VPd12 (Im-3), Pt atom occupying a Pd lattice site, 8.33% Pt doping
functional: r2SCAN+SOC
DOS near EF (about ±0.4 eV): 1.147 states/eV per atom

Ti8C5 (R-3m), Si atom occupying a C lattice site (site 3 of 3), on 1 of 10 sublattice sites
functional: PBEsol
remark: doubtful: the average over energy may be far from the value at the Fermi level itself, and can even change the other way
DOS near EF (about ±0.4 eV): 0.540 states/eV per atom

Pd5AuAs (P4/mmm), Zn atom occupying a Pd lattice site (11-fold site), on 1 of 20 sublattice sites
functional: HISS
DOS near EF (about ±0.4 eV): 0.318 states/eV per atom

Nb14WZn (P4/mmm)
functional: r2SCAN+D3(BJ)+SOC
DOS near EF (about ±0.4 eV): 1.031 states/eV per atom

LiSr2Fe2N3 (C2/c)
functional: PBEsol
DOS near EF (about ±0.4 eV): 0.440 states/eV per atom
highest spin moment of any atom: 1.655 μB

orthorhombic copper germanium selenide (Imm2), S atom occupying a Se lattice site (next to 3 Cu and 1 Ge), on 1 of 15 sublattice sites
functional: SG4
DOS near EF (about ±0.4 eV): 0.190 states/eV per atom

Pd2Ag7 (P-62m), In substituting for Ag (13-fold site), 1 in 21
functional: r2SCAN+rVV10
DOS near EF (about ±0.4 eV): 0.306 states/eV per atom

Zr2Ti3RuN6 (C2/m)
functional: SG4
DOS near EF (about ±0.4 eV): 0.608 states/eV per atom

TaPt4 (C2/m), neutral N interstitial, 30-atom cell
functional: LDA
DOS near EF (about ±0.4 eV): 0.851 states/eV per atom

Pt12AuSb3 (P4/mmm)
functional: SG4
DOS near EF (about ±0.4 eV): 0.580 states/eV per atom

Ti7CN6 (C2/m), neutral Ti vacancy (site 4 of 4), simulation box of 42 atoms
functional: optB86b-vdW
DOS near EF (about ±0.4 eV): 0.347 states/eV per atom

PdAu3 (Pmm2)
functional: PBEsol
DOS near EF (about ±0.4 eV): 0.385 states/eV per atom